Computed values

With ωB97M-V//ωB97X-D3(BJ), we obtain for the gas-phase dissociative ionization e⁻ + CrBr3 → CrBr2 + Br⁺ + 2 e⁻ (remark: not checked against measurements) a thermodynamic threshold (T = 0 K) of 13.77 eV.

Calculations on the aqueous-phase hydrolysis of the Si-O linkage by H3O⁺ in the Si(OSiH3)(CH3)2-OSiH3 cluster representing a low-κ organosilicate dielectric (microsolvated by 3 extra waters, 1 mol/L etchant, associative route) with PBE0-D3(BJ)/SMD//B3LYP-D4 (remark: this method missed its lab check; probably too high, as the hydronium must stay beside the bond) yield a G(reactant complex) − G(separated reactants) at 25 °C of 27.3 kJ mol⁻¹, a Gibbs free energy difference ΔG at 25 °C of transition state 1 (Si-O formation accompanied by H transfer) with respect to the sum of the isolated reactants of 90.5 kJ mol⁻¹, a free energy ΔG of the reaction intermediate referenced to infinitely separated reactants (adduct, 25 °C) of 84.3 kJ mol⁻¹ and a free energy of the product complex with respect to the isolated reactants at 25 °C of 47.2 kJ mol⁻¹.

Calculations on gaseous Mo(NMe2)⁺ (quintet, cation of: (dimethylamido)molybdenum) with ωB97X-D3(BJ) yield a Mo Hirshfeld charge of 0.77 e, a net Hirshfeld charge on the dimethylamide ligand of 0.23 e, a Hirshfeld spin population on the Mo atom of 4.12 and a Hirshfeld α − β electron population of the N(CH₃)₂ fragment of -0.12.

Calculations on wurtzite-type Al0.75Sc0.25N with magnesium substituted on 2.08% and silicon on 2.08% of the cation sites (relaxed lattice parameters and positions (zero stress), one Al34Sc12SiMgN48 SQS, no configurational averaging) with r²SCAN+rVV10 yield an ε⊥(0) relative to c at fixed strain of 9.07 and an ε∥(0) for E ∥ c at fixed strain of 11.92.

With PBEsol, we obtain for polar o-phase (Pca21) Hf0.5Zr0.5O2 containing uncompensated O vacancies at a site concentration of 3.12% ((111) film, εxx = εyy = 0%, single SQS cell (Hf16Zr16O62)) (remark: not checked against measurements) a calculated electronic band gap (counting any defect levels) of 1.4 eV.

With r2SCAN, we obtain for F on O's site next to a vacancy of Ga in beta-Ga2O3 (space group C2/m) (in its lowest form at each charge) (remark: not checked against measurements) a charge-state transition level (-/2-) referenced to the VBM of 1.24 eV, a pressure derivative of the (-1/-2) level position above the valence-band maximum of 18 meV/GPa and a pressure coefficient of EC − ε(-1/-2) of 27 meV/GPa.

With rev-vdW-DF2, we obtain for the band of the rock of CH3 bonded to C (mixed with the rock of CH2 bonded to C and N; the 3rd highest in wavenumber of 4 such; one mode per cell) at the reacting site after the step Ge-H* + Hf(NEtMe)4 → Ge-Hf(NEtMe)3* + HNEtMe on H-terminated Ge(100)-(2×1) (one H per dimer atom) (slab model with a cell area of 1.3 nm²) (remark: the product may have lower forms) a harmonic wavenumber of 771 cm-1.

With PBEsol on r²SCAN geometries, we obtain for Co migration by the interstitial mechanism in NbB2 (space group P6/mmm) (remark: not checked against measurements) a migration barrier within the (001) plane of 2.11 eV, a 3D migration barrier of 2.45 eV, a highest saddle-point energy along the Co diffusion path relative to bulk Co of 6.63 eV, a relative energy of the true interstitial configuration, referenced to the most stable configuration with the atom on a host site of 2.23 eV and an Em for the direct interstitial mechanism, solute never residing on a host site of -0.11 eV.

Calculations on anatase TiO2 ((112) film at 0% biaxial strain, space group I41/amd, the ideal anatase cell's axes a ≤ b, single domain at 0 K and fixed strain) with r²SCAN+rVV10 with PBEsol's Born charges and ε∞ (remark: this method missed its lab check) yield an average static permittivity ⟨εs⟩ of 47.8, an out-of-plane static dielectric constant of 50.4, an εs along a of 57.8, an εb(0) of 57.8 and a static permittivity εc of 27.7.

With r²SCAN on r²SCAN+rVV10 geometries, we obtain for a C atom (in C4H10AlO; bonded to 3 H and C; 3.7 Å above the adsorbate-free surface's top heavy atom) of reacted AlMe2(OiPr) (split into C4H10AlO (on Mo) and CH3 (on Mo)) on bare (110)-oriented molybdenum surface (0.89 nm⁻² coverage) (remark: other products may be lower) a Bader charge on C in the ground state of -0.05 e, a QTAIM charge of C in the presence of the core hole, including the hole's charge of -1.13 e and an increase in the adsorbate's Bader electron population with the core hole (an overestimate of the charge transfer) of 0.54.

Calculations on the removal of one surface atom as NH3(g) on AlN(10-10), with one NH2 on each top Al and one H on each top N, after adsorbing 2.2 HF per nm² (in-plane supercell area: 0.93 nm2) with rev-vdW-DF2//r²SCAN+rVV10 (remark: not checked against measurements; an upper bound) yield a minimum removal energy over the sites sampled, any ligands coming from the surface of 2.54 eV.

Calculations on TiCpCl2 adsorbed on N/Ti-terminated TiN(100) with rev-vdW-DF2 (remark: this method missed its lab check) yield an energy of formation from Ti(s), CH4(g), HCl(g) and H2(g) of -0.04 eV.

Calculations on an isolated neutral Ne–Pd atom pair (lowest-energy state found, classical scattering from the repulsive branch, as a function of c.m. collision energy) with scalar-relativistic MP2 (remark: not checked against measurements) yield a transport cross section at 100 eV of 3.20 Å², a transport cross section at 300 eV of 1.88 Å², a transport cross section at 1000 eV of 0.942 Å² and a transport cross section at 3000 eV of 0.443 Å².

With HSEsol, we obtain for a nearest-neighbor Va_{In}–Si_{Ga} pair in indium gallium zinc oxide (InGaZnO4) (space group P2/m, no. 10) (ordered cations, ground-state configuration in each charge state) (remark: not checked against measurements) a minimum principal component of the elastic dipole tensor, charge state -2, Fermi level at the valence band maximum (positive for expansion) of -6.2 eV, an intermediate principal value of the elastic dipole tensor (positive = expansive) for charge state -2, Fermi level at the VBM of -5.1 eV and an elastic dipole tensor, max. principal value (q = -2, EF at VBM, > 0 for expansion) of -0.9 eV.

With r2SCAN, we obtain for Cr migration by the interstitial mechanism in zinc-blende SiGe (space group F-43m) (an ordered alloy, path: the lowest for long-range travel, charge +1) (remark: a rival form or path lies close; not checked against measurements) a diffusion barrier at -1.5% volume change under isotropic (hydrostatic) strain of 0.660 eV, a diffusion barrier at +1.5% volume change under isotropic (hydrostatic) strain of 0.572 eV, a lowest migration barrier over all orientations under -2% biaxial strain in the (001) plane of 0.693 eV, a lowest migration barrier over all orientations under +2% biaxial strain in the (001) plane of 0.543 eV, a minimum hopping barrier among orientations at ε = -1% under uniaxial stress σ ∥ [110] of 0.620 eV and a minimum hopping barrier among orientations at ε = +1% under uniaxial stress σ ∥ [110] of 0.586 eV.

With ωB97M-V//ωB97X-D3(BJ), we obtain for the gas-phase dissociative ionization e⁻ + MoF5(NHMe) → MoF4(NHMe) + F⁺ + 2 e⁻ (remark: not checked against measurements) a thermodynamic threshold (T = 0 K) of 20.54 eV.

With CCSD(T)//PBE0-D3(BJ), we obtain for the gas-phase reaction CH3 → CH2 + H a BDE_298 of 460.4 kJ mol⁻¹.

With RPBE on rescaled rev-vdW-DF2 geometries, we obtain for Cl substituting for one Al atom at a depth of 4.3 Å in Al/Rh-terminated RhAl(110) (remark: the same calculation in rev-vdW-DF2 missed its lab check on pure metals) a substitution energy of Cl for Al (Cl referenced to gas-phase HCl minus ½ H2, Al to solid Al) of 6.39 eV.

With r2SCAN, we obtain for an O atom (bonded to 3 In and 1 Zn; 3.65 Å from the defect) at interstitial H (charge +1; as a hydroxyl; nearest metals In at 2.6 Å, In at 2.7 Å, Zn at 2.9 Å, In at 2.9 Å and In at 3.1 Å) in amorphous In-Ga-Zn-O (In:Ga:Zn = 3:1:1) (remark: such values missed their lab check; a learned potential made the glass) a NQCC C_Q for ¹⁷O of -2.91 MHz and a quadrupolar asymmetry parameter ηQ of 0.84.

Calculations on the initial uptake of bis(ethylcyclopentadienyl)ruthenium after the inhibitor butylphosphonic acid (100 Pa; a layer with a one-molecule gap in each cell wherever it stays) on bare Ru(0001) versus amorphous HfO2 with 6.7 OH per nm² (precursor at 10 Pa) with transition-state theory on optB88-vdW//r²SCAN+rVV10 (no better than guessing on published processes) (remark: r2SCAN+rVV10 missed its lab check on sticking probabilities; first steps on ideal surfaces, not a film's selectivity; one patch of a glass that a learned potential made; this approach missed its lab check on selectivity; uptake on HfO2 is rough; uptake on Ru(0001) is rough) yield a log10 of the relative uptake rate on Ru(0001) versus HfO2 at 150 °C of -18.1.

Calculations on gaseous BF2(py) (name: difluoro(pyridine)boron) with ωB97M-V//ωB97X-D3(BJ) (remark: not checked against measurements) yield an adiabatic ionization energy of 5.96 eV.

Calculations on the reaction Rh(C2H4)2(acac)(g) + 9/2 CH3CH(CH3)OH(g) → Rh(s) + Hacac(g) + 9/2 CH3C(CH3)O(g) + 4 CH4(g) (Hacac: acetylacetone (enol), acac: acetylacetonate) with CCSD(T) with measured sublimation enthalpies yield a change in enthalpy on reaction, ΔH, at 298 K of -1.67 eV.

Calculations on CN overlayer on Ni(111) (periodic surface cell of 0.85 square nanometres) with rev-vdW-DF2 yield a work function of the adsorbate-covered surface at 4.7 per nm² of 5.84 eV, an average Bader charge per adsorbate at a coverage of 4.7 nm⁻² of -0.77 e, a work function of the adsorbate-covered surface at 11.8 per nm² of 8.85 eV and an average Bader charge per adsorbate at a coverage of 11.8 nm⁻² of -0.39 e.

With r²SCAN-D4/SMD//B3LYP-D4, we obtain for In–O bond cleavage in In(OH)2(H2O)-OIn(OH)2(H2O) (In2O3 cluster model) by HF2⁻ and NH4⁺ in aqueous solution (route starting with metal binding of the new group, in 1 M pre-associated etchant with 3 extra explicit solvent waters) (remark: this method missed its lab check; rough, as its top isn't a saddle; the metal has fewer neighbors than in many solids, so may react far more easily than its film; the metal may hold too few waters; ωB97M-V's barriers on metals are below measured ones; forms with a further bridge, which can be much lower, were left out) an activation free energy at 25 °C (largest rise from the reactants or any earlier minimum) of 48.9 kJ mol⁻¹ and a log10 of the Eyring rate constant per bond (s⁻¹) at 25 °C and 1 M preassociated etchant of 4.2.